{"formula": "hexagonal BaPd₅", "sg": "P6/mmm, #191", "xc": "DFT-r2SCAN", "density [g/cm³]": 9.58, "energy above competing phases [meV/atom]": -15, "cohesive energy [eV/atom]": 4.12, "states at Fermi level [per eV per atom]": 0.91, "expt.": "density = 9.66 g/cm³ (CaCu5 type, X-ray density, X-ray powder diffraction)"}
{"formula": "Zr2Ge", "sg": "Pnma", "xc": "DFT-r2SCAN", "volume [Å³/atom]": 20.4}
{"formula": "orthorhombic chromium(III) molybdate", "sg": "Pbcn, #60", "xc": "r²SCAN+U", "shear modulus [GPa]": 34, "Young's modulus [GPa]": 81}
{"formula": "inverse perovskite NNd₃Sn", "xc": "DFT-r2SCAN", "bulk modulus [GPa]": 85}
{"formula": "monoclinic Bi₂MnO₆Sc", "sg": "C2/c, #15", "xc": "DFT-HSE06", "Young's modulus in HSE06 [GPa]": 147, "shear modulus [GPa]": 60, "bulk modulus [GPa]": 86, "shear modulus of the softest plane and direction [GPa]": 47.7, "least Poisson's ratio over all directions": 0.052}
{"formula": "cubic F₆NaTl₃", "sg": "Fm-3m, #225", "xc": "DFT-HSE06", "theoretical band gap [eV]": 4.87}
{"formula": "tetragonal Al₆LaNi", "sg": "P4/mmm, #123", "xc": "DFT-r2SCAN", "net moment [μB/atom]": 0.00}
{"formula": "tetragonal AgHg₂InSe₄", "sg": "I-42m, #121", "case": "(001) face", "xc": "r²SCAN+rVV10", "ionization energy [eV]": 5.52}
{"formula": "cubic Cu₅Pd₃", "sg": "Im-3m, #229", "xc": "DFT-r2SCAN", "density [g/cm³]": 10.30, "energy above competing phases [meV/atom]": 11, "cohesive energy [eV/atom]": 4.08, "states at Fermi level [per eV per atom]": 0.23}
{"formula": "Sc9Ga3O2", "sg": "P-3m1", "xc": "DFT-r2SCAN", "net moment [μB/atom]": 0.25}
{"formula": "cubic CrGa₄", "sg": "Im-3m, #229", "case": "(111) face, nonmagnetic calculation", "xc": "DFT-r2SCAN", "work function [eV]": 4.35}
{"formula": "tetragonal calcium dioxide (CaO₂)", "sg": "I4/mmm, #139", "xc": "DFT-HSE06", "theoretical band gap [eV]": 5.04}